Relaxed structures from a DFT study of Ti on Zn's site in Zn2SnO4 (P4122)

They can include metastable forms and reference structures, such as a clean host or a free molecule. Learned potentials proposed many of the starting structures, and made any amorphous part.

A periodic cell (O64Sn16TiZn31, charge +2), relaxed in DD-RSH-CAM with forces of up to 0.12 eV/Å left:
112
Lattice="6.133 6.133 -8.6148 6.133 -6.133 -8.6148 -6.133 6.133 -8.6148" pbc="T T T"
O 6.011 4.586 -23.643
Zn 4.679 6.127 -23.602
O 4.528 3.2 -21.637
O 4.549 6.047 -21.568
Sn 3.063 4.676 -21.526
Zn 6.131 4.73 -21.52
O 7.721 3.205 -21.429
O 2.929 4.524 -19.472
Sn 7.573 3.075 -19.384
O 6.224 4.559 -19.43
O 2.878 1.568 -19.258
O 6.22 1.579 -19.314
O 9.067 1.598 -19.267
O 2.924 7.734 -19.275
Zn 4.599 4.613 -18.302
O 7.743 0.079 -17.273
O 10.819 0.18 -17.264
O 1.483 2.856 -17.314
O 7.749 2.945 -17.33
O 1.577 6.223 -17.284
O 1.593 9.079 -17.333
O 4.52 0.08 -17.189
O 1.445 0.179 -17.198
Zn 6.132 1.372 -17.231
Sn 3.096 1.467 -17.228
Sn 9.167 1.467 -17.236
O 4.552 6.232 -17.179
Sn 3.066 7.587 -17.225
O 4.515 2.945 -17.133
Zn 1.546 4.624 -16.129
Zn 1.533 10.64 -16.088
O -0.055 1.583 -15.283
O 3.197 1.597 -15.197
O 9.386 1.568 -15.204
O 3.198 7.73 -15.178
Zn 4.736 -0.004 -15.07
O 6.044 1.579 -15.148
Sn -1.459 3.091 -15.073
Sn 4.69 3.075 -15.079
Zn 4.736 6.141 -15.082
Zn -1.392 6.153 -15.076
O -0.088 7.729 -15.129
Sn -1.456 9.202 -15.077
O 3.192 -1.592 -14.969
O 9.339 -1.573 -14.969
O -0.095 4.548 -15.03
O 3.198 4.534 -14.977
O 6.039 4.56 -15.032
Zn 1.602 1.547 -13.973
Zn 7.665 1.54 -13.991
Zn 1.549 7.68 -13.998
O 4.54 -2.934 -13.02
O 4.548 -0.089 -12.976
O -1.588 3.183 -13.044
O 4.543 3.204 -13.034
O -1.583 6.036 -12.978
O 4.559 6.043 -12.964
Sn 3.063 -1.449 -12.918
Zn 6.125 -1.39 -12.932
O 1.571 -0.089 -12.884
O 7.714 -0.097 -12.87
Zn 0.005 4.743 -12.916
Sn 3.067 4.684 -12.929
Zn 6.133 4.73 -12.942
O 1.583 6.044 -12.871
O 7.719 -2.95 -12.803
O 1.591 3.199 -12.828
O 7.735 3.2 -12.825
Zn -1.534 7.673 -11.857
Zn 4.529 7.68 -11.875
Zn -1.549 1.549 -11.816
Zn 4.582 1.548 -11.849
O 2.933 -1.599 -10.87
O 2.94 4.541 -10.878
O -3.209 4.56 -10.879
Sn 7.59 -3.042 -10.774
O 6.226 -1.585 -10.818
Zn 1.395 0.008 -10.766
Zn 7.523 0.02 -10.772
Sn 1.452 3.066 -10.77
Sn 7.587 3.07 -10.77
O 0.095 4.556 -10.822
O 6.253 4.586 -10.819
Zn 1.395 6.129 -10.778
O 0.093 1.584 -10.719
O 2.932 1.598 -10.669
O 6.219 1.596 -10.719
O 6.186 -4.55 -10.566
Zn 4.598 4.508 -9.759
Zn 4.585 -1.509 -9.719
Zn -1.54 4.563 -9.699
O 1.579 0.1 -8.668
O 1.597 2.934 -8.722
Ti 6.132 -4.775 -8.616
O 4.554 0.09 -8.563
Zn -0.001 1.405 -8.616
Zn 6.132 1.4 -8.616
Sn 3.066 1.454 -8.622
O 4.648 -3.277 -8.533
O -1.598 2.935 -8.511
O 4.538 2.946 -8.514
Zn 1.532 -1.519 -7.545
Zn 1.537 4.563 -7.534
O 3.207 1.601 -6.572
O -0.094 1.584 -6.513
Sn -1.454 3.065 -6.464
O 3.201 -1.609 -6.375
O -0.098 4.556 -6.411
Zn 1.547 1.549 -5.417
Sn 3.068 -1.457 -4.322
O 1.582 -0.086 -4.279
Zn 1.451 -0.005 -2.246

A periodic cell (O64Sn16TiZn31, charge +1, net moment 1 μB), relaxed in DD-RSH-CAM with forces of up to 0.11 eV/Å left:
112
Lattice="6.133 6.133 -8.6148 6.133 -6.133 -8.6148 -6.133 6.133 -8.6148" pbc="T T T"
Zn 4.695 6.123 -23.667
O 4.534 3.204 -21.646
O 4.552 6.049 -21.592
Zn 6.133 4.737 -21.538
O 7.721 3.205 -21.436
Zn 4.582 7.678 -20.446
O 2.941 4.536 -19.485
Sn 7.576 3.07 -19.389
O 6.224 4.559 -19.437
O 2.907 1.579 -19.275
O 6.218 1.581 -19.332
O 9.056 1.594 -19.279
O 2.926 7.729 -19.277
Zn 4.598 4.598 -18.304
O 7.709 0.08 -17.279
O 1.561 2.901 -17.323
O 7.728 2.936 -17.334
O 1.578 6.224 -17.281
O 1.594 9.072 -17.332
O 1.545 0.129 -17.233
O 4.553 0.08 -17.184
O 10.717 0.13 -17.23
Sn 3.096 1.449 -17.23
Zn 6.131 1.391 -17.231
Sn 9.165 1.449 -17.234
O 4.552 6.227 -17.181
Sn 3.066 7.587 -17.227
O 4.534 2.935 -17.129
Zn 7.664 4.598 -16.159
Zn 1.549 4.608 -16.14
Zn 1.546 10.698 -16.135
O -0.07 1.592 -15.219
O 3.206 1.594 -15.184
O 9.355 1.579 -15.189
O 3.201 7.725 -15.179
Zn 4.742 -0.002 -15.068
O 6.045 1.58 -15.131
Sn -1.479 3.085 -15.067
Sn 4.686 3.07 -15.075
Zn -1.399 6.144 -15.077
Zn 4.734 6.138 -15.078
O -0.092 7.718 -15.129
Sn -1.453 9.201 -15.082
O 3.2 -1.594 -14.97
O 9.333 -1.583 -14.976
O -0.102 4.546 -15.036
O 3.199 4.537 -14.973
O 6.038 4.559 -15.026
O -0.109 10.706 -15.037
Zn 1.576 1.549 -13.99
Zn 7.673 1.547 -13.991
Zn 1.547 7.682 -14.002
O 4.54 -2.935 -13.021
O 4.552 -0.092 -12.969
O -1.595 3.191 -13.032
O 4.54 3.205 -13.028
O -1.584 6.039 -12.978
O 4.554 6.045 -12.964
Sn 3.064 -1.451 -12.922
Sn 9.199 -1.452 -12.923
Zn 6.129 -1.395 -12.924
O 1.575 -0.088 -12.884
O 7.713 -0.094 -12.871
Zn 0 4.738 -12.925
Sn 3.065 4.682 -12.925
Zn 6.129 4.737 -12.925
O 1.577 6.041 -12.879
O 7.724 -2.942 -12.816
O 1.589 3.198 -12.828
O 7.728 3.204 -12.817
Zn -1.543 7.68 -11.857
Zn 4.553 7.682 -11.858
Zn 4.582 1.55 -11.846
O 2.93 -1.595 -10.874
O 2.929 4.54 -10.878
O -3.204 4.55 -10.872
Sn 7.608 -3.048 -10.781
O 6.232 -1.587 -10.812
Zn 1.395 0.005 -10.77
Zn 7.528 0.011 -10.771
Sn 1.449 3.065 -10.773
Sn 7.582 3.068 -10.766
O 0.09 4.552 -10.827
O 6.238 4.573 -10.811
Zn 1.387 6.131 -10.78
O 0.09 1.58 -10.723
O 2.928 1.593 -10.669
O 6.221 1.585 -10.719
O 6.2 -4.541 -10.63
Zn 4.581 -1.526 -9.708
Zn -1.539 4.571 -9.696
Zn 4.583 4.565 -9.713
O 1.577 0.094 -8.667
O 1.591 2.932 -8.723
Ti 6.131 -4.691 -8.617
O 4.551 0.09 -8.567
Zn -0.002 1.4 -8.617
Zn 6.131 1.398 -8.617
Sn 3.064 1.454 -8.62
O 4.568 -3.232 -8.525
O -1.594 2.932 -8.511
O 4.535 2.939 -8.516
Zn 1.535 4.571 -7.538
O 3.203 1.595 -6.571
O -0.093 1.58 -6.511
Sn -1.453 3.064 -6.461
O 3.189 -1.597 -6.362
O -0.095 4.552 -6.407
Zn 1.548 1.545 -5.402
Sn 3.063 -1.452 -4.311
O 1.578 -0.084 -4.256
Zn 1.434 -0.01 -2.181
